Simulation summary

[DFT-PBE] Ti4Pt3PdSi8 (space group #6): volume = 15.8 Å³ per atom
[PBE+D3(BJ)] BiSbTe3 (space group #8): energy of formation = -0.18 eV per atom
[DFT (LDA)] MgCd2ZnS4 (space group Pm) (remark: doubtful: it includes the strain energy of another functional's geometry): energy of formation = -0.92 eV per atom
[LAK] ScInN2 (space group #123), +1% strain applied along the [110] axis: theoretical smallest direct gap = 1.510 eV